crystal & space group & case & method & remark & result \\
\hline
In2GaAlO6 & R3, #146 & +1.5% biaxial strain in the (11-20) plane & PBEsol & - & volume 10.8 Å³ per atom \\
Ag$_2$Ge$_4$Ni$_5$O$_{14}$ & P$\bar{1}$ & - & PBE+U & - & volume 13.0 Å³ per atom \\
S$_8$Sn$_3$Ti & R$\bar{3}$m & biaxially strained by +1.5% in the (0001) plane & SevenNet-l3i5 (machine-learned potential) & - & energy relative to the unstrained cell 2.516 meV/atom; mean in-plane stress, positive in tension 1.103 GPa \\
AlAsGa$_5$P$_5$ & Cm & biaxially strained by -1% in the (001) plane & PBE+D3(BJ) & - & computed band gap 0.57 eV \\
spinel In$_2$MgO$_4$ & - & - & B3LYP & - & computed smallest direct gap 3.934 eV \\
O$_3$PbTi & Amm2 & biaxially strained by -2% in the (100) plane & PBE & - & energy relative to the unstrained cell 3.966 meV/atom; mean in-plane stress, positive in tension -2.550 GPa \\
Hf$_2$O$_6$PbSr & Amm2 & - & r2SCAN & doubtful: it includes the strain energy of another functional's geometry & formation energy -3.16 eV per atom \\
Ga$_8$IrNi$_2$Tb$_3$ & Immm & - & PBE & - & volume 17.6 Å³ per atom \\
Mo$_2$SSe$_3$ & Imm2 & - & HSE06 & - & computed smallest direct gap 1.542 eV \\
AlCuLi$_2$N$_2$ & Pmn2$_1$ & - & PBE & - & lattice constant a 3.202 Å; lattice constant b 7.544 Å; lattice constant c 4.762 Å; density 3.823 g/cm³; mean distance to the nearest neighbour 1.949 Å \\
ZnSnSe2 & P-6m2 & on the lattice of ZnSnS2 & rev-vdW-DF2 & - & density of states within about 0.2 eV of the Fermi level 0.275 states/eV per atom \\
GaNbO4 & Cmmm & - & mBJ & - & electron effective mass 0.90 electron masses \\